We ran r2SCAN+rVV10 on MoO2Cl2 adsorbed on fluorinated hexagonal La2O3(0001), with 15.0 F per nm² (coverage 0.83 per nm², intact) (remark: one of several forms of this termination; the surface is metastable, as it has a lower form) and found that its shortest bond from adsorbate Cl to surface La is 3.30 angstrom, its shortest bond from adsorbate O to surface La is 2.62 angstrom, its shortest bond from adsorbate Mo to surface F is 2.33 angstrom, its largest change in Mo-O bond length on adsorption is 0.031 angstrom and its largest change in Mo-Cl bond length on adsorption is 0.029 angstrom.